Simulation summary

Compound & Space group & Functional & Absorptive part of the interband relative permittivity at 3 eV & Absorptive part of the interband relative permittivity at 5 eV \\
\hline
Y$_{2}$Ni$_{5}$Cu$_{5}$ & Pmmm, orthorhombic & r2SCAN & 9.9 & 5.8 \\
Mg$_{4}$AlB$_{10}$ & P6/mmm, hexagonal & r2SCAN & 4.7 & 7.3 \\